crystal; case; functional; remark; activation energy in the easiest direction minus the bulk value [eV]; Ea,gb(min) − Ea,bulk + ΔE_seg [eV]
interfacial diffusion of Si at the Cu(111)/β-Si3N4(0001) coincidence interface; matched at 9:1 surface cells, rotated by 0°, Si3N4 strained by -0.3% and -0.3%; DFT-r2SCAN; "this method missed its lab check; an idealized interface; may depend on the cell's width"; 0.02; -0.26